Calculated properties

Formula  Symmetry  Case  Functional  Remark  Result  expt.
RbLiPb2Te3  P-6m2  -  r2SCAN+rVV10  -  energy of formation -0.79 eV/atom  -
SrSnN2  R-3m  -  G0W0 with spin-orbit coupling  -  calculated band gap 2.08 eV  -
Hf2TeSe  P4mm  -  r2SCAN+rVV10  -  density 10.75 g/cm³; energy above competing phases 72 meV/atom; cohesive energy 5.67 eV/atom; states at Fermi level 0.19 per eV per atom  -
HgNbO3  C2/m  -  DFT-HSE06  -  calculated least direct gap 4.04 eV; density 6.28 g/cm³; energy above competing phases 20 meV/atom  -
LiPtAl2  Fm-3m  -  DFT-r2SCAN  -  phonon-limited resistivity at 300 K along the best direction in r2SCAN 6.30 μΩ cm; ratio of the highest to the lowest resistivity by direction in r2SCAN 1; phonon-limited resistivity at 77 K by Ziman's formula in r2SCAN 0.78 μΩ cm; rise of the phonon-limited resistivity with temperature at 300 K in r2SCAN 0.398 % per K; Drude lifetime of the electrons at 300 K 15.2 fs; plasma energy in r2SCAN 7.15 eV  -
Zr2HgC  P63/mmc  -  DFT-PBEsol  -  density 9.39 g/cm³; states at Fermi level 0.63 per eV per atom  -
Cu2HgSiTe4  Pmm2  -  r2SCAN+rVV10  -  energy of formation -0.08 eV/atom  -
dilithium telluride (Li2Te)  F-43m  -  an optimally tuned hybrid with spin-orbit coupling  -  calculated band gap 3.31 eV  -
NdPt2Ge2  I4/mmm  -  r2SCAN+rVV10, from the Fermi surface  -  mean plasma frequency 5.25 eV  -
Tl2V4O10(TeO3)  P1  -  DFT-r2SCAN  -  energy of formation -2.05 eV/atom  -
LiPd2Ag2  R-3m  -  phonons alone in r2SCAN, at 300 K  -  mean free path of electrons at 300 K in r2SCAN 34.9 nm  -
PbSn(BF4)F3  Cc  -  DFT-r2SCAN  -  net moment 0.00 μB/atom  -
TiVH3  Pmm2  -  DFT-r2SCAN  -  energy of formation -0.37 eV/atom  -
LiCaSb  Pnma  -  DFT-HSE06  -  calculated band gap 1.16 eV  -
LiSr2Pd2  Immm  -  phonons alone in r2SCAN, at 300 K  -  mean free path of electrons at 300 K in r2SCAN 17.0 nm  -
MgS  P63/mmc  -  r2SCAN+rVV10  -  density 2.23 g/cm³; energy above competing phases 68 meV/atom; cohesive energy 4.08 eV/atom  MgS (Fm-3m): cohesive energy = 4 eV per atom (from formation heats); MgS (cubic, Fm-3m): density = 2.68 g/cm³ (theoretical density)
NaYGeO4  Pnma  -  DFT-r2SCAN  -  net moment 0.00 μB/atom  -
wolframite-type magnesium wolframate  P2/c  -  DFT-r2SCAN  -  calculated Kane energy of the transition across the least direct gap 1.16 eV  -
lithium cesium tungstate (CsLiWO4)  Cc  -  DFT-r2SCAN  -  density 4.48 g/cm³; energy above competing phases -25 meV/atom; cohesive energy 5.51 eV/atom  -
TlTaO2I2  Amm2  -  r2SCAN+rVV10  -  energy of formation -1.68 eV/atom  -
TiMoB4  P6/mmm  -  phonons alone in PBEsol, at 300 K  -  mean free path of electrons at 300 K 5.7 nm  -
NaCaTi2SiO6(PO4)  C2  -  DFT-r2SCAN  without LO-TO splitting  top optical phonon 1053 cm-1  -
TaIr5PtSn  P4/mmm  -  DFT-r2SCAN  -  net moment 0.00 μB/atom  -
BaYZn3GaO7  P63mc  -  the Bethe-Salpeter equation (on r2SCAN's bands, from G0W0's gap)  -  calculated photon energy of the first bright exciton (counted from G0W0's gap) 4.36 eV  -
Ba2NF  R-3m  -  DD-r2SCANH with spin-orbit coupling  -  calculated band gap 2.39 eV  -
C4H7N5  Cm  -  HSE06+D3  -  volume 9.1 Å³/atom  -
quartz (silicon(IV) oxide)  P3221  -  DFT-r2SCAN  -  density 2.63 g/cm³; energy above competing phases -390 meV/atom; cohesive energy 6.47 eV/atom  density = 2.65 g/cm³ (β-quartz (low-temperature, trigonal), 298 K), cohesive energy = 1859 kJ/mol (α-quartz, 298 K, enthalpy of atomisation from thermochemical data)
Ni4Be3Si3  P3m1  -  DFT-r2SCAN  -  net moment 0.00 μB/atom  -
r-boron monosulfide  -  temperature: 300, carriers: holes, doping: 19  AMSET in r2SCAN  -  Seebeck coefficient with 10¹⁹ holes per cm³ at 300 K by AMSET 301 μV/K  -
LaLu2Rh  P4/mmm  -  DFT-r2SCAN  -  energy of formation -0.48 eV/atom  -
Cs2SBr4  P4/mmm  gap: HSE06, wavelength: 589, thickness: 500  r2SCAN with spin-orbit coupling, by independent particles and with the shift to HSE06's gap, at 589 nm  -  refractive index at 589 nm, if that lies below the direct gap with spin-orbit coupling 2.06; birefringence at 589 nm, if that lies below the direct gap with spin-orbit coupling 0.611  -
La3B2N4  Immm  -  DFT-r2SCAN  -  net moment 0.00 μB/atom  -